DFT results

formula  space group  system  functional  remark  result
gas-phase dissociative electron attachment e⁻ + TiCpCl2 → TiCl2 + Cp⁻  -  -  ωB97M-V//ωB97X-D3(BJ)  not checked against measurements  thermodynamic energy threshold E_thr at 0 K 2.16 eV
t-phase HfO2 (P42/nmc) doped with 12.5% Ta (cation-site basis) and 6.25% N (anion-site basis)  -  relaxed lattice parameters and positions (zero stress), one Hf28Ta4O60N4 SQS, no configurational averaging  r2SCAN+rVV10  the tetragonal cell is distorted, and is tetragonal only on average  crystallographic density 10.520 g/cm^3; effective polar optical phonon frequency 251 1/cm
bare monoclinic WO3(001)  -  ordered monolayer of the amine C6H7N (R-NH2 → RNH2*, R = phenyl), 1.84 molecules per nm², 1 per cell  rev-vdW-DF2  this kind of calculation missed its lab check  monolayer thickness d between the uppermost atoms of the uncoated substrate and of the molecules, neglecting H 2.8 Å
cerium-doped HfO2 in the polar Pca2_1 phase, Ce on 6.25% of cation sites  -  (111) thin film, in-plane biaxial strain -1%, one Hf30Ce2O64 quasirandom supercell, homogeneous ferroelectric switching along the Pbcm path in which O²⁻ penetrates the cation planes  DFT (LDA)  the same calculation in r2SCAN+rVV10 missed its lab check; real films switch at far lower fields  intrinsic coercive field from max. dE/dP along the path, forward switching 20.3 MV/cm; E_c (intrinsic, max. path slope, backward) 19.5 MV/cm
reaction Al(N(CH3)2)* + H* → Al* + HN(CH3)2* on Al-terminated Al3Ta(110)  -  -  harmonic transition-state theory on rev-vdW-DF2  this method missed its lab check on barriers  log10 k_b (s⁻¹ per site, unit coverages) at 300 °C 3.2
single gas-phase pair of neutral Cs and Au atoms  -  lowest-energy state found, zero impact parameter, as a function of c.m. collision energy  scalar-relativistic LDA  not checked against measurements  minimum approach distance at an energy of 1 eV 2.048 Å; minimum approach distance at an energy of 3 eV 1.957 Å; minimum approach distance at an energy of 10 eV 1.775 Å; minimum approach distance at an energy of 30 eV 1.551 Å; minimum approach distance at an energy of 100 eV 1.278 Å; minimum approach distance at an energy of 300 eV 1.034 Å
adsorbate-free Ru(0001)  -  C atom (bonded to 3 H and Si; one of 3 alike) of intact adsorbed SiMe3(NMe2), coverage = 0.99/nm2  r2SCAN on r2SCAN+rVV10 geometries  -  Bader charge on C in the ground state -0.70 e; range of initial-state C 1s core-level shifts among like atoms (max − min) 0.22 eV
Si(111), with one H on each top Si atom  -  ordered monolayer of the alkene C14H28 (Si-H* + R-CH=CH2 → Si-CH2CH2R*, R = dodecyl), 3.91 molecules per nm², 2 per cell  BEEF-vdW on rev-vdW-DF2 geometries  not checked against measurements  ΔE_rxn per molecule (vs uncoated surface + gas, negative if favourable) -1.73 eV
Ir_6/TaC(100) (clean surface)  -  minimum-energy piled-up or vertical arrangement  r2SCAN+rVV10  -  shortest Ir-Ir bond length in the cluster 2.54 Å; closest contact with a surface C atom 1.92 Å; net atomic charge summed over the cluster, Bader method -2.30 e; sum of the Hirshfeld spin moments of the cluster atoms 0.0 μ_B; cluster–support adhesion energy, E_adh (gas-phase cluster fixed in the adsorbed geometry as reference, positive for binding) 20.95 eV
solid Cu(C7H10)(C5F7O2) (C7H10 has SMILES C=C(C)C#CCC, C5F7O2 has SMILES O=C(C(F)=C([O-])C(F)(F)F)C(F)(F)F)  -  molecular crystal, space group P21/c, 4 formula units per primitive cell  r2SCAN-D4//rev-vdW-DF2  the same calculation in rev-vdW-DF2 missed its lab check on differences between like compounds  sublimation energy excluding zero-point and thermal contributions 110.0 kJ/mol; solid-to-gas enthalpy change at 298 K 105.0 kJ/mol; D4 dispersion contribution to the static sublimation energy 63.3 kJ/mol
monoclinic hafnium(IV) oxide  P2_1/c, monoclinic  V_{O}–Sn_{Hf} complex, 3-coordinate O site, mean O–Hf bond length 2.08 Å, spin-only moments 0 μB (charge 0) and 1 μB (charge -1)  DFT-HSE06  such energies were too low in their lab check  vertical optical transition energy for electron ionization at q = -1 1.98 eV
single gas-phase pair of neutral Zn and Ga atoms  -  lowest-energy electronic solution found, vs. two non-interacting atoms  scalar-relativistic ωB97M-V  not checked against measurements  interatomic potential energy U(r) at r = 2 Å 1.171 eV; interatomic potential energy U(r) at r = 2.2 Å 0.293 eV; interatomic potential energy U(r) at r = 2.4 Å -0.074 eV
amorphous 1:3:6 indium-gallium-zinc oxide  -  O atom (bonded to 4 Zn at 1.91 to 2.02 Å), defect-free, melt-quenched sample 3  r2SCAN with semicore states  such values missed their lab check; a learned potential made the glass  ¹⁷O NMR quadrupolar coupling parameter C_Q -1.80 MHz
gas-phase reaction C6H5NH2 + Si(NH2)4 → NH3 + Si(NH2)3(NHC6H5)  -  second reactant: a molecular model of an amino group; surface modeled: silicon nitride  ωB97X-D3(BJ)  -  activation entropy ΔS‡ at 298 K and 1 bar for the singlet pathway from isolated reactants -174.9 J/(mol K); ZPE contribution to ΔH‡ relative to the separated reactants on the singlet surface -2.1 kJ/mol
NaCl-type GaN with 4.17% Mg and 2.08% Nb substitution on the cation sublattice  -  relaxed lattice parameters and positions (zero stress), one Ga45Mg2NbN48 SQS, no configurational averaging  r2SCAN+rVV10  not checked against measurements  lattice parameter a 4.222 Å
gaseous SnBrI  -  name: bromoiodotin  ωB97M-V without VV10//ωB97X-D3(BJ)  -  dipole moment 2.67 D
Ag atom at a Σ9 [1-10] asymmetric tilt boundary with (111)/(-1-15) boundary planes in fcc Cu  -  1 solute atom per 1.00 nm²  DFT-r2SCAN  this method missed its lab check  solute binding energy at the most stable site relative to a substitutional site in bulk Cu, negative if bound -0.44 eV
aqueous-phase Si–Cl bond cleavage by H2O in a Si(SiH3)3–Cl cluster representing silicon after halogen etching  -  associative mechanism, in pure water, 3 extra water molecules treated explicitly  B3LYP-D4/C-PCM  this method missed its lab check  free energy rise between the two structures that determine the ωB97M-V barrier (25 °C) 37.2 kJ/mol
gas-phase dissociative electron attachment e⁻ + Sn(OH)(OiPr) → Sn(OiPr)⁻ + OH  -  -  CCSD(T)//ωB97X-D3(BJ)  not checked against measurements  thermodynamic energy threshold E_thr at 0 K 3.16 eV
hexagonal gallium mononitride  -  H_{i}–V_{Ga} complex, charge -1, spin 1/2, about C1 symmetry, nucleus: Ga with 4 N at 1.93 to 1.96 Å, 1.93 Å from the atom with the most spin  PBEsol on HSE06 geometries  -  e²qQ/h for ⁶⁹Ga 12.6 MHz; N↑ − N↓ in the atom's Voronoi cell -0.003 electrons
wurtzite-type ZnO with magnesium substituted on 16.7% of the cation sites  -  biaxially strained (0%) (0001) film, single Zn40Mg8O48 SQS, coherent polarization reversal through the layered hexagonal phase  DFT (LDA)  the same calculation in r2SCAN+rVV10 missed its lab check; real films switch at far lower fields  intrinsic coercive field from max. dE/dP along the path, forward switching 27.6 MV/cm; E_c (intrinsic, max. path slope, backward) 27.6 MV/cm
the reaction HCHO* → HCO* + H* on Co/Si-terminated CoSi(100)  -  -  rev-vdW-DF2  this method missed its lab check  forward barrier E_a,fwd, referenced to the adsorbed reactant 0.41 eV; TS energy vs. gas-phase reactant -1.06 eV
amorphous 1:2:1 indium-gallium-zinc oxide  -  Zn atom (bonded to 4 O at 1.92 to 2.17 Å), defect-free, melt-quenched sample 3  r2SCAN with semicore states  such values missed their lab check; a learned potential made the glass  zinc-67 quadrupolar coupling C_Q 28.5 MHz
a-SiO2 with a surface OH coverage of 4.1 per nm²  -  reaction [C2H3O2]* + AlMe2(OiPr) → Me* + [C2H3O2]AlMe(OiPr) (AlMe2(OiPr) = isopropoxodimethylaluminium) at a full inhibitor layer of acetic acid (bound by AcOH + OH* → C2H3O2* + H2O; 3.4 per nm²), less one molecule per cell,, lateral cell area: 1.45 nm²  r2SCAN+rVV10  not checked against measurements; one patch of a glass that a learned potential made; the slab has a lower form  E(adsorbed products) − E(separated reactants) -1.98 eV; reaction energy from the separated reactants to the separated products -1.12 eV
gas-phase dissociation GaCl2(OSiMe3)⁻ → GaCl2 + OSiMe3⁻  -  -  ωB97M-V//ωB97X-D3(BJ)  not checked against measurements  0 K dissociation energy 3.18 eV
amorphous 2:1:2 indium-gallium-zinc oxide  -  O atom (bonded to 1 In, 2 Ga and 1 Zn; 3.40 Å from the defect) at an O vacancy holding two H (charge 0; as two H on metals; the missing O was bonded to 2 In, 1 Ga and 1 Zn; nearest metals Zn at 1.9 Å, In at 2.2 Å, Ga at 2.3 Å, In at 2.6 Å and Zn at 3.1 Å)  DFT-r2SCAN  such values missed their lab check; a learned potential made the glass; includes a lasting rearrangement of the glass  ¹⁷O NMR quadrupolar coupling parameter C_Q -3.43 MHz; electric field gradient asymmetry parameter 0.68
a-Si3N4 with an areal density of 4.3 per nm² for NH2 and 4.3 per nm² for NH  -  bis(ethylcyclopentadienyl)ruthenium adsorbed on a full inhibitor layer of 1,2,4-triazole (bound by triazole + NH2* → C2H2N3* + NH3; 3.4 per nm²), lateral cell area: 1.16 nm²  HSE06-D3(BJ)//r2SCAN+rVV10  not checked against measurements; one patch of a glass that a learned potential made; the slab has a lower form  molecular ΔE_ads (negative for binding) -0.95 eV
adsorbate-free amorphous InGaZnO4  -  etch step PF3(g) → F (on 1 In and 1 Zn) + PF2 (on 1 O) (PF3 breaking its P-F bond), periodic slab with a lateral area of 1.16 nm²  r2SCAN+rVV10  one patch of a glass that a learned potential made; charges from the smooth valence density  Bader charge on the reacting In in the TS 1.85 e; Bader charge on the reacting O in the TS -1.19 e; Bader charge on the reacting P in the TS 2.32 e; Bader charge on the reacting F in the TS -0.82 e
clean Si(001)-2×1, strained by +3.0% in its plane  -  reaction Ga (adatom) + Si (top layer) → Ga (top layer) + Si (adatom) (an adatom's exchange into the top layer), 2.51 nm² cell  RPBE//r2SCAN+rVV10  not checked against measurements; a bare dimer is flat rather than buckled in some state; on this stretched face a flat dimer may be lower  reaction energy, E(products) − E(reactants) 0.31 eV
wurtzite AlN:Be (18.8% of cation sites) with compensating N vacancies (6.25% of N sites)  -  relaxed lattice parameters and positions (zero stress), one Al39Be9N45 SQS, no configurational averaging  DFT-HSE06  not checked against measurements  lattice parameter a 3.087 Å; unit-cell parameter c 4.902 Å
a shorted capacitor of wurtzite Al0.67Sc0.33N (0001) between Pt(111) electrodes  -  8 cation planes thick, ordered alloy with zigzag chains of the rarer cation, fcc Pt strained to fit the film, abrupt single-domain model, with 1/3 H added for each outermost cation at its top interface, polarized toward the top interface  RPBE on r2SCAN+rVV10 geometries  the same calculation in HSE06 missed its lab check  Schottky barrier for electrons Φ_Bn (P away from the contact) 1.67 eV; n-type Schottky barrier with polarisation pointing towards the interface 1.91 eV; E_F − E_V at the interface that the polarisation points away from 1.33 eV; p-type SBH (polarization into the interface) 1.09 eV
Si-doped GaAs (F-43m, 6.9×10²⁰ cm⁻³, 3.12% of As sites substituted)  -  periodic dopants in the neutral charge state, lattice vectors of the r2SCAN-relaxed undoped host, spin-orbit effects omitted  HSE06 on r2SCAN geometries  not checked against measurements  hole Fermi energy (E_v − E_F) with the acceptors replaced by host atoms and their holes compensated by jellium 0.232 eV